DFT results

compound, space group, method, result
Ru2Co3Cu5 intermetallic, "P-6m2, no. 187", PBE, heat of formation 0.10 eV/atom
ordered Mg0.25Zn0.75Se, "Pmm2, no. 25", LAK, atomic volume 24.5 A^3/atom
In6P5As, R3, GFN1-xTB (tight binding), atomic volume 26.9 A^3/atom
TiNbAl6 intermetallic, "P4/mmm, no. 123", PBEsol, N(EF) 0.279 states/eV per atom